optB88-vdW//rev-vdW-DF2 gives the Langmuir–Hinshelwood step cyclo[C(CCH)CHCH(O)CHCH](a) + O(a) → cyclo[C(CC)CHCH(O)CHCH](a) + OH(a) over Ru(10-11) (remark: not checked against measurements) a ΔrE for separately adsorbed species of 0.51 eV.